When ZnNb2B6 in P6/mmm is calculated with HSEsol, the density of electronic states g(E) within roughly 0.2 eV on either side of the Fermi level is 0.154 states/eV per atom, the VRH shear modulus G is 205.3 GPa, the isotropic Young's modulus in the Voigt–Reuss–Hill (VRH) scheme is 493.3 GPa, the single-crystal elastic constant C11 is 605.2 GPa, the single-crystal elastic constant C12 is 135.6 GPa and the single-crystal elastic constant C13 is 130.3 GPa.
When CuCoRu$_{2}$ in R$\bar{3}$m, no. 166 is calculated with AM05, the density of electronic states g(E) within roughly 0.2 eV on either side of the Fermi level is 1.179 states/eV per atom, the mean magnitude of the group velocity on the Fermi surface is 3.492 10⁵ m/s, the spin polarisation near the Fermi level is 4.22 % and the maximum site-projected spin moment is 0.989 Bohr magnetons.